Computed values

compound & space group & method & average volume per atom [Å³/atom] \\
\hline
BiRuSb₁₄Te₂₄ & Cm & r2SCAN+rVV10 & 32.2 \\